Task: estimate the transition-state theory on rev-vdW-DF2//r2SCAN+rVV10 result for the reaction Ge2H6(g) → GeH3* + GeH3* (dissociative adsorption) at the two atoms of one dimer (bare Si and bare Si) on otherwise Br-saturated Si(001)(2×1) (A = 2.36 nm² per surface cell) (remark: r2SCAN+rVV10 missed its lab check on barriers; a lower path may exist).
Answer: log10 of the surface reaction rate constant in s⁻¹, starting from the adsorbed state, at 800 °C 9.2 and log10 of the surface reaction rate constant in s⁻¹, starting from the adsorbed state, at 1000 °C 9.6

Q: What does transition-state theory on rev-vdW-DF2//r2SCAN+rVV10 give for the reaction O-SiMe2(NMe2)* + H2O2 → O-SiMe(NMe2)(OMe)* + H2O (oxidant's insertion; following O-H* + SiMe2(NMe2)2 → O-SiMe2(NMe2)* + HNMe2; the grafted Si is bonded to one O of the surface) on α-cristobalite SiO2(101) with 4.9 single silanols per nm² (1.63 nm² cell) (remark: not checked against measurements; a structure isn't fully relaxed)?
A: The log10 of the surface reaction rate constant in s⁻¹, starting from the adsorbed state, at 300 °C is -1.7 and the log10 of the surface reaction rate constant in s⁻¹, starting from the adsorbed state, at 400 °C is 0.5.

Task: estimate the transition-state theory on rev-vdW-DF2//r2SCAN+rVV10 result for the reaction Cl* + H* → HCl(g) (recombinative desorption) at the two atoms of one dimer (Ge-Cl and Si-H) on clean Ge(001)-(2×1) apart from the reaction site (A = 2.56 nm² per surface cell) (remark: r2SCAN+rVV10 missed its lab check on barriers; the products lie above the transition state; the saddle may be that of another motion).
Answer: log k (base 10, s⁻¹), 300 °C -1.8, log k (base 10, s⁻¹), 400 °C 0.7 and log k (base 10, s⁻¹), 500 °C 2.5